DFT results

## cubic Ag3AsO4 (space group P-43n)
GGA-PBE results
remark: doubtful
D(E) averaged from about 0.4 eV below to about 0.4 eV above EF: 0.089 states/eV per atom

## InZr2C MAX phase (space group P6_3/mmc), N-on-C substitution, site fraction 1/8
LAK results
D(E) averaged from about 0.4 eV below to about 0.4 eV above EF: 0.272 states/eV per atom

## tetragonal NbHf4C5 (space group I4/mmm), O-on-C substitution (next to 5 Hf and 1 Nb), 10% O substitution
PW91 results
D(E) averaged from about 0.4 eV below to about 0.4 eV above EF: 0.227 states/eV per atom

## monoclinic MoSi3C4 (space group Cm), neutral antisite C on the Si sublattice (site 5 of 6), periodic cell with 32 atoms
DFT-LDA results
D(E) averaged from about 0.4 eV below to about 0.4 eV above EF: 0.235 states/eV per atom

## trigonal WSTe (space group P3m1), P-on-Te substitution (site 1 of 4), site fraction 1/12
GGA-PBE results
remark: doubtful
D(E) averaged from about 0.4 eV below to about 0.4 eV above EF: 0.181 states/eV per atom

## ZrHfSi2 (space group P21/m)
GGA-PBEsol results
D(E) averaged from about 0.4 eV below to about 0.4 eV above EF: 0.291 states/eV per atom

## monoclinic ordered Si2.5Ge0.5C2 (space group Cm)
r2SCAN meta-GGA results
D(E) averaged from about 0.4 eV below to about 0.4 eV above EF: 0.089 states/eV per atom

## monoclinic Pt3NiGeSi3 (space group Pm)
GGA-PBEsol results
D(E) averaged from about 0.4 eV below to about 0.4 eV above EF: 0.286 states/eV per atom

## Zr2CO (space group P4/mmm), neutral O interstitial, 32-atom cell
GGA-PBEsol results
D(E) averaged from about 0.4 eV below to about 0.4 eV above EF: 0.314 states/eV per atom

## SnSeTe, As-on-Se substitution in a sheet, 25% As substitution
GGA-PBE results
D(E) averaged from about 0.4 eV below to about 0.4 eV above EF: 0.427 states/eV per atom

## orthorhombic Ni2Pt2CoFe5 (space group Pmm2), Cu-on-Fe substitution (next to 4 Co, 4 Fe and 4 Pt), 20% Cu substitution
GGA-PBEsol results
D(E) averaged from about 0.4 eV below to about 0.4 eV above EF: 0.882 states/eV per atom
spin polarization near the Fermi level: -44.94 %
total magnetic moment per cell: 14.28 Bohr magnetons
largest atomic spin magnetic moment: 2.829 Bohr magnetons

## rhombohedral Al2Zr5C3 (space group R-3m)
SCAN results
D(E) averaged from about 0.4 eV below to about 0.4 eV above EF: 0.298 states/eV per atom

## trigonal FeScGe (space group P31m), Ru-on-Fe substitution, site fraction 1/9
rev-vdW-DF2 results
D(E) averaged from about 0.4 eV below to about 0.4 eV above EF: 0.923 states/eV per atom
spin polarization near the Fermi level: -42.07 %
total magnetic moment per cell: 13.44 Bohr magnetons
largest atomic spin magnetic moment: 1.994 Bohr magnetons

## triclinic ordered TaWSe3.5Te0.5 (space group P1), Cl-on-Se substitution (site 6 of 7), site fraction 1/14
LAK results
remark: doubtful
D(E) averaged from about 0.4 eV below to about 0.4 eV above EF: 0.363 states/eV per atom

## tetragonal Sn2Ag3Ni3 (space group P-4m2)
WC results
D(E) averaged from about 0.4 eV below to about 0.4 eV above EF: 0.559 states/eV per atom

## hexagonal Pt2Si (space group P-62m)
r2SCAN meta-GGA results
D(E) averaged from about 0.4 eV below to about 0.4 eV above EF: 0.199 states/eV per atom

## monoclinic Al5Cu4Ag (space group C2/m)
GGA-PBEsol results
D(E) averaged from about 0.4 eV below to about 0.4 eV above EF: 0.209 states/eV per atom

## tetragonal Al4AgNi2Ru (space group P4/mmm), neutral antisite Ni on the Ag sublattice, periodic cell with 32 atoms
DFT-LDA results
D(E) averaged from about 0.4 eV below to about 0.4 eV above EF: 0.448 states/eV per atom

## trigonal WNbSe2Te2 (space group P3m1), I-on-Te substitution (next to 3 Nb), site fraction 1/8
optB88-vdW results
D(E) averaged from about 0.4 eV below to about 0.4 eV above EF: 0.331 states/eV per atom

## cubic ordered ThAs0.25P0.75 (space group Im-3m), Ge-on-As substitution, site fraction 1/4
r2SCAN+SOC results
D(E) averaged from about 0.4 eV below to about 0.4 eV above EF: 0.671 states/eV per atom

## rhombohedral Hf8C5 (space group R-3m)
GGA-PBE results
D(E) averaged from about 0.4 eV below to about 0.4 eV above EF: 0.403 states/eV per atom

## orthorhombic Mo2WTaS8 (space group Pmm2), neutral Mo monovacancy (site 2 of 2), periodic cell with 24 atoms
vdW-DF-cx results
D(E) averaged from about 0.4 eV below to about 0.4 eV above EF: 0.587 states/eV per atom

## trigonal TaSSe (space group P3m1), neutral Se monovacancy (site 1 of 4), periodic cell with 36 atoms
PBE+D3(BJ) results
remark: doubtful
D(E) averaged from about 0.4 eV below to about 0.4 eV above EF: 0.612 states/eV per atom

## monoclinic ZrHf2STe4Se (space group Cm)
rev-vdW-DF2 results
D(E) averaged from about 0.4 eV below to about 0.4 eV above EF: 0.255 states/eV per atom
mixing enthalpy with respect to Cm Hf2ZrSSe5 and Cm Hf2ZrSTe5: 3.924 meV/atom